Computed values

alpha-GaN, strontium dopant on a gallium site, charge +1, spin 1, about Cs symmetry, nucleus: Ga with 4 N at 1.91 to 1.99 Å, 1.99 Å from the atom with the most spin, mean of 2 alike; hybrid DFT (HSE06) (remark: the isotropic part lacks core polarization); ⁶⁹Ga principal hyperfine coupling constant (smallest in magnitude) -34.3 MHz; intermediate-magnitude principal value of the ⁶⁹Ga hyperfine tensor -36.2 MHz; ⁶⁹Ga principal hyperfine coupling constant (largest in magnitude) -38.6 MHz
reaction H2* → 2 H* on Si-terminated NiSi2(111) precovered with 7.8 H per nm², cell cross-section 1.15 nm^2; harmonic transition-state theory on RPBE//rev-vdW-DF2 (remark: DFT didn't follow the whole path); lg(k<sub>fwd</sub>/s⁻¹) at 200 °C -2.7; lg(k<sub>fwd</sub>/s⁻¹) at 300 °C -0.6; lg(k<sub>fwd</sub>/s⁻¹) at 400 °C 0.9; log10 of the reverse rate constant in s⁻¹ at 300 °C, per site at unit coverages 6.2; log10 of the reactive sticking coefficient at 300 °C, neglecting site blocking by the layer -12.6
rutile-structured TiO<sub>2</sub> with Ti-site co-substitution of 1 Ga and 1 P per 16-f.u. supercell, lowest in energy of the arrangements tried, relaxed to σ<sub>ij</sub> = 0, P1 space group, indexed on the ideal rutile cell with a ≤ b; DFT (PBEsol) (remark: not checked against measurements; the rutile cell can't hold a distortion that may lower it; the cell is polar, so this may be a frozen ferroelectric's response; undoped rutile TiO2 comes out much too soft; includes local shifts around the defects); point-charge polarization with formal ionic charges 13.4 μC/cm2
bixbyite Y<sub>2</sub>O<sub>3</sub>, zirconium dopant on an yttrium site neighboring interstitial hydrogen, charge -1, spin 1/2, on the Y site with 6 O at a mean 2.28 Å, about C1 symmetry, nucleus: Y with 6 O at 2.25 to 2.35 Å, 3.78 Å from the atom with the most spin; DD-PBE0 on HSE06 geometries (remark: hardly checked against measurements for such a metal; the isotropic part lacks core polarization); isotropic HFCC of ⁸⁹Y -3.45 MHz; A<sub>dip</sub>(⁸⁹Y) (A∥ = A<sub>iso</sub> + 2A_dip) -1.41 MHz
3C-SiC, iron dopant on a silicon site, 3C polytype, charge +2, spin 1, about Td symmetry, nucleus: Si with 4 C at 1.88 to 1.89 Å, 5.34 Å from the atom with the most spin, mean of 12 alike; DD-PBE0 on HSE06 geometries (remark: may be spin-contaminated); spin density integrated over the atom's Voronoi cell 0.000 electrons
inward F diffusion at Mo(111), F coverage 5.8 nm⁻² (3 per cell), least strongly bound atom, lowest-energy subsurface site at depth ≤ 2.15 Å → lowest-energy site at depth 2.15–4.3 Å, others stay on the surface; r2SCAN+rVV10 + harmonic transition-state theory on rescaled rev-vdW-DF2 geometries and vibrations (remark: not checked against measurements); log₁₀ k (T = 200 °C, k in s⁻¹) 9.4; log₁₀ k (T = 300 °C, k in s⁻¹) 10.0; log₁₀ k (T = 400 °C, k in s⁻¹) 10.4
In_Al in NiAl(100) (Al-terminated, top-plane site); BEEF-vdW on rescaled rev-vdW-DF2 geometries (remark: the same calculation in rev-vdW-DF2 missed its lab check on pure metals; the clean slab may be magnetic; run without spin, though it may be magnetic); formation energy of substitutional In at the Al site relative to InH<sub>3</sub>(g) − 3/2 H<sub>2</sub>(g) and Al(s) -2.02 eV
amorphous Ga-Zn mixed oxide with a molar Ga-to-Zn ratio of 2:1, O atom (bonded to 2 Ga and 1 Zn at 1.83 to 1.89 Å), non-defective cell, melt-quench realization 5; r2SCAN with semicore states (remark: such values missed their lab check; a learned potential made the glass); nuclear quadrupole coupling constant C_Q of ¹⁷O 6.04 MHz
amorphous In-Ga mixed oxide with a molar In-to-Ga ratio of 1:2, In atom (bonded to 5 O; to 6 O without the defect; 3.31 Å from the defect) at interstitial H (charge -1; as a hydroxyl; nearest metals Ga at 2.3 Å, Ga at 2.4 Å, Ga at 2.6 Å, Ga at 3.0 Å and In at 3.3 Å); HSE06 on r2SCAN geometries (remark: such values missed their lab check, which had only other elements; a learned potential made the glass; metals trap two of the electrons, and in HSE06 such forms are almost never as stable as charge +1); ¹¹⁵In quadrupole coupling C_Q (eQV_zz/h) 349 MHz
MgO (#225), nitrogen dopant on an oxygen site neighboring a sodium dopant on a magnesium site, charge -1, spin 1/2, about C4v symmetry, nucleus: Mg with 5 O at 2.05 to 2.11 Å and 1 N at 2.10 Å, 2.1 Å from the atom with the most spin; r2SCAN on HSE06 geometries; magnesium-25 quadrupole coupling constant eQV_zz/h 0.52 MHz; spin density integrated over the atom's Voronoi cell 0.049 electrons
Si<sub>0.5</sub>Ge<sub>0.5</sub>(100)(2×1) with two H per dimer (one on each atom), etch step H2O2(g) → H2O (near the surface, with no covalent bond to it) + O (on the site's neighbour Ge and a further Ge), with the surface's Ge-Ge parted (the first reaction of H2O2 near the Si-Ge back bond of (*Ge)(*GeH)(*Si)SiH), near the site: one Ge that starts bonded to Si at 2.40, Ge at 2.43, Ge at 2.45 and Ge at 2.45 Å, 1.22 nm² cell; HSE06-D3(BJ)//r2SCAN+rVV10 (remark: its k-points omit Γ, so the gap may be too wide; one random arrangement of the alloy); theoretical band gap of the thin slab before the reaction step, including surface states 2.07 eV; vacuum-aligned HOMO level of the starting slab -5.26 eV; slab LUMO energy vs. vacuum before the reaction step -3.19 eV; theoretical energy gap E<sub>g</sub> of the thin slab with its surface states at the transition state 0.76 eV
ZrCp(NMe2)3 adsorbed on Ge(100)-(2×1), with one H on each dimer atom, molecular adsorbate, areal density 0.78 nm⁻²; r2SCAN+rVV10 (remark: at best metastable, as a reacted form is lower in r2SCAN+rVV10); surface deformation energy 0.01 eV; ΔE<sub>def</sub> of the adsorbate 0.02 eV; interaction energy of the deformed adsorbate and surface -0.72 eV; non-local dispersion part of the adsorption energy -0.56 eV
W<sub>2</sub>C (#162), hafnium dopant on a tungsten site; DFT (r2SCAN) (remark: not checked against measurements); solution energy of Hf relative to bulk Hf and bulk W -1.56 eV
the reaction H2O* → OH* + H* on Ru(0001) precovered with 2.9 tmm per nm², 1.02 nm² cell, tmm: trimethylenemethane; optB88-vdW//rev-vdW-DF2 (remark: the same calculation in rev-vdW-DF2 missed its lab check on clean surfaces' barriers; it binds differently on the clean surface); change in apparent activation energy relative to the clean surface, both measured from the gas phase 0.22 eV
corundum (Al<sub>2</sub>O<sub>3</sub>), germanium dopant on an aluminum site neighboring a silicon dopant on an aluminum site, charge +1, spin 1/2, about C1 symmetry, nucleus: O with 3 Al at 1.85 to 1.97 Å and 1 Ge at 1.94 Å, 1.94 Å from the atom with the most spin; r2SCAN on HSE06 geometries (remark: this charge is never the stable one); spin density integrated over the atom's Voronoi cell 0.116 electrons
N on O's site near the interface of amorphous HfO2 on amorphous InGa3Zn2O8, 6.4 Å into the amorphous InGa3Zn2O8 from interface 1, at a site bonded to 2 Ga + 1 In, Fermi level at the VBM of amorphous InGa3Zn2O8, against N2 molecules and O2 molecules; HISS (remark: one site in one model; not checked against measurements); ΔE<sub>f</sub>, charge state +1 2.52 eV; ΔE<sub>f</sub>, charge state 0 4.53 eV; ΔE<sub>f</sub>, charge state -1 6.85 eV
zircon-type ZrSiO<sub>4</sub>, yttrium dopant on a zirconium site neighboring interstitial hydrogen, charge 0, atom: O with 1 H at 0.99 Å, 1 Si at 1.70 Å, 1 Zr at 2.33 Å and 1 Y at 2.52 Å, 1.0 Å from the defect; PBEsol ΔSCF on r2SCAN geometries (remark: such values missed their lab check); O 1s XPS chemical shift relative to the defect-free host 2.25 eV
a-In–Ga–Zn–O with cation ratio In:Ga:Zn = 1:4:1, O atom (bonded to 1 In and 2 Ga at 1.85 to 2.08 Å), non-defective cell, melt-quench realization 3; r2SCAN with semicore states (remark: such values missed their lab check; a learned potential made the glass); nuclear quadrupole coupling constant C_Q of ¹⁷O 4.16 MHz
transition state of the gas-phase protolysis Hf(N(CH3)2)3Cp + CH3OH → Hf(N(CH3)2)2(CH3O)Cp + HN(CH3)2, reaction path with spin multiplicity 1; ωB97X-D3(BJ); imag. freq. (abs. value) 222 1/cm; Hirshfeld partial charge summed over the first reactant's atoms 0.00 e
Co (#225), non-close-packed step running along [11-2] on the (111) surface, stepped (354) face without reconstruction, monolayer steps, 9.8 Å terrace width, 6-coordinate Co atom counting bonds up to 2.94 Å; DFT (PBEsol); outward relaxation perpendicular to the vicinal surface relative to the bulk-terminated position -0.13 angstrom; average bond length change relative to bulk -2.9 %; centre of gravity of the occupied d states referenced to the Fermi energy -2.05 eV; local magnetic moment 1.88 μ_B
(110)-oriented InAs with a clean surface, etch step *InF + F2(g) → *InF-F + F (on 1 As), where F is shared with In (F2 splitting its F-F bond; once the site has reacted with 1 F2), 1.57 nm^2 surface supercell; rev-vdW-DF2//r2SCAN+rVV10 (remark: not checked against measurements); adsorption energy E<sub>ads</sub> prior to reaction, with negative values for exothermic adsorption -0.21 eV; ΔE from the separated reactants to the product -5.36 eV
bare InP(110) following chlorine adsorption, 2.7 × 10¹⁴ cm⁻² Cl added, reaction 1/2 Cl2(g) → Cl(surface), 1.47 nm^2 surface supercell; HSE06//r2SCAN+rVV10 (remark: r2SCAN+rVV10 missed its lab check on metals; a rebuilt layer, which a real surface needn't reach); ΔE<sub>r</sub> averaged over coverage from 0 to this value -1.81 eV; average reaction energy from 1.4 per nm² to this coverage -2.06 eV
a-In–Ga–Zn–O with cation ratio In:Ga:Zn = 2:3:1, O atom (bonded to 2 Ga and 1 Zn; 2.92 Å from the defect) at interstitial H (charge -1; as H on metal; nearest metals Zn at 1.6 Å, Zn at 1.8 Å, In at 2.6 Å, Ga at 3.1 Å and Ga at 3.4 Å); LAK on r2SCAN geometries (remark: such values missed their lab check; a learned potential made the glass; usually not the lowest form at this charge; includes a lasting rearrangement of the glass); nuclear quadrupole coupling constant C_Q of ¹⁷O 3.43 MHz
borophosphosilicate glass with three B and two P to 14 Si (modelled as Si28B6P4O75), reaction Si-O + HCl → Si-Cl + H-O of one molecule with one Si-O bond, at one 1.62 Å bond picked for a low transition state, with the attacked Si bonded to 4 O, and the leaving O to 2 Si at an angle of 137° to the bond; transition-state theory on r2SCAN+rVV10 (remark: not checked against measurements; the glass is a bond-switching model; rough, as the saddle's unstable mode wasn't resolved; a higher saddle may lie on the way; no tunnelling or back reaction); lg A at 900 °C (prefactor A in s⁻¹, incl. ZPVE contribution) 11.8
interstitial hydrogen in amorphous indium gallium tin oxide (In:Ga:Sn = 4:1:1), mean value over the sites; DD-PBE0 (remark: a learned potential made the glass; leaves out levels buried in the valence band, so may be too shallow); position of the filled H Kohn–Sham state relative to the CBM at charge -1 -2.33 eV
Ti (#194), interstitial palladium; RPBE on r2SCAN geometries (remark: not checked against measurements); solution energy of Pd relative to bulk Pd 1.33 eV
MoCo<sub>2</sub>B<sub>4</sub> (#71); LAK (remark: not checked against measurements); spin-summed Fermi surface area 20.8 Å⁻²; v<sub>F</sub> (Fermi-surface average) 4.63 ×10⁵ m/s; density of states at the Fermi level 0.256 states/(eV atom)
WN (#221), palladium dopant on a tungsten site, Δμ<sub>i</sub> ≤ 0 and vacancy E<sub>f</sub> ≥ 0 as the only bounds on the rich limits, no limits from other compounds; PBEsol on r2SCAN geometries (remark: not checked against measurements); dissolution energy of Pd from bulk Pd (W-rich) 3.32 eV; dissolution energy of Pd from bulk Pd (N-rich) 2.23 eV
α-cristobalite SiO<sub>2</sub>(101) slab bearing 4.9 single silanols (≡Si-OH) per square nanometer of surface, band of the scissor of OH2 bonded to Y (one mode per cell) at the reacting site after the step Y-O-H* + HfCl4 → Y-O-HfCl3* + HCl (earlier: YCp3 binds at O-H and loses Cp as CpH, then H2O replaces the grafted group's Cp with OH, releasing CpH (twice)), supercell cross-section 1.6 nm²; rev-vdW-DF2 (remark: not checked against measurements; one OH had gained or lost an atom beforehand, which the equation doesn't show; the product may have lower forms); per-cell infrared absorption intensity for light polarized normal to the surface 18 km/mol
ZnInGaO<sub>4</sub> (#160), vanadium dopant on a zinc site, ordered cell, q = +3, no phonon-electron scattering, isotropic average; r2SCAN + T-matrix and Boltzmann transport (remark: this method missed its lab check on dopants that give free carriers; the defect's scattering is probably a little low; the real, disordered material conducts heat much less well); defect concentration n<sub>d</sub> that lowers κ<sub>L</sub> by 10% at 300 K 1.7e+19 cm⁻³; defect concentration n<sub>d</sub> that lowers κ<sub>L</sub> by 50% at 300 K 4.1e+20 cm⁻³
bare Cu(111), F atom (bonded to Sn, and to Cu of the surface; one of 3 alike) of intact adsorbed SnF4, coverage 1.14 per nm²; r2SCAN+rVV10 (remark: partly dissociated, with a bond stretched by over 18%); internuclear distance of the fluorine-tin bond 2.10 angstrom; adsorbate–substrate bond distance d(F–Cu) 2.01 angstrom; height above the topmost non-hydrogen atom of the adsorbate-free surface 2.0 angstrom
Pt2Si (I4/mmm), free-standing 1.09 nm diameter [100] nanowire, 24 atoms per repeat, as Pt16Si8, 300 K, current along the wire; DFT (r2SCAN) (remark: not checked against measurements); ballistic Landauer conductance 8.02 G₀; area-specific ballistic conductance G<sub>bal</sub>/A 0.660 ×10¹⁵ S/m²; ballistic conductance per area normalized to the bulk value 1.33; CRTA conductivity divided by the bulk value at identical τ 0.664